Calculated properties

| formula | system | theory | remark | electric quadrupole coupling constant C_Q of the O-17 nucleus [MHz] |
|---|---|---|---|---|
| amorphous InGaZnO4 (cooled at 3 K/ps) | O atom (bonded to 1 In and 2 Ga; 3.56 Å from the defect) at interstitial H (charge -1; as a hydroxyl; nearest metals Ga at 2.4 Å, In at 2.6 Å, Ga at 2.7 Å, Ga at 2.9 Å and Zn at 3.1 Å) | LAK on r2SCAN geometries | such values missed their lab check; a learned potential made the glass; metals trap two of the electrons, and in HSE06 such forms are almost never as stable as charge +1 | 5.32 |